Simulation summary

Within DFT (PBE), Ni4TiW [C2/m] (-1% (010) biaxial strain) is found to have a lattice constant a of 8.476 Å, a lattice constant b of 2.784 Å, a lattice constant c of 6.851 Å, a density of 10.47 g/cm³, a mean distance to the nearest neighbour of 2.548 Å and a shortest distance from W to its first shell of neighbours of 2.561 Å.
As2In4PSb [Amm2] was studied in DFT (PBE), where its lattice constant a equals 4.413 Å, its lattice constant b equals 8.854 Å, its lattice constant c equals 12.48 Å, its density equals 5.188 g/cm³, its mean distance to the nearest neighbour equals 2.656 Å and its shortest distance from In to its first shell of neighbours equals 2.617 Å.
GaGeSb3SnTe8 [Pm] (+2.4% [010] uniaxial strain) was studied in PBE+D3(BJ), where its lattice constant a equals 7.171 Å, its lattice constant b equals 4.261 Å, its lattice constant c equals 13.60 Å, its density equals 6.710 g/cm³, its mean distance to the nearest neighbour equals 2.921 Å and its shortest distance from Sn to its first shell of neighbours equals 2.999 Å.
CuAl7 [C2/m] (-1.2% biaxial strain in the (001) plane) was studied in DFT (r2SCAN), where its lattice constant a equals 9.535 Å, its lattice constant b equals 5.520 Å, its lattice constant c equals 4.836 Å, its density equals 3.487 g/cm³, its mean distance to the nearest neighbour equals 2.738 Å and its shortest distance from Al to its first shell of neighbours equals 2.730 Å.
InGa3Al2P6 [R3] (+0.5% uniaxial strain along [1-100]) was studied in DFT (PBEsol), where its lattice constant a equals 6.760 Å, its lattice constant c equals 19.23 Å, its density equals 3.702 g/cm³, its mean distance to the nearest neighbour equals 2.373 Å, its shortest distance from Ga to its first shell of neighbours equals 2.364 Å and its longest distance from Ga to its first shell of neighbours equals 2.394 Å.
Bi2Ni2SrTi [R3m] was studied in DFT (PBEsol), where its lattice constant a equals 4.371 Å, its lattice constant c equals 23.91 Å, its density equals 8.447 g/cm³, its mean distance to the nearest neighbour equals 2.573 Å, its shortest distance from Ti to its first shell of neighbours equals 2.290 Å and its longest distance from Ti to its first shell of neighbours equals 2.290 Å.
Measurements on unstrained MnS2 (hauerite, Pa-3) find a density of 3.48 g/cm³ (from X-ray cell). MnS2 [Fd-3m] (+0.75% [111] uniaxial strain) was studied in DFT (PBEsol), where its lattice constant a equals 9.367 Å, its density equals 3.849 g/cm³, its mean distance to the nearest neighbour equals 2.304 Å, its shortest distance from Mn to its first shell of neighbours equals 2.302 Å, its longest distance from Mn to its first shell of neighbours equals 2.306 Å and its mean transverse strain equals -0.262 %.
As measured, TiCo2Sn (Fm-3m) has a = 6.077 Å (Heusler) and a density of 8.49 g/cm³ (AlCu2Mn type, X-ray density). Heusler TiCo2Sn [Fm-3m] was studied in DFT (PBE), where its lattice constant a equals 6.089 Å, its density equals 8.370 g/cm³ and its mean distance to the nearest neighbour equals 2.637 Å.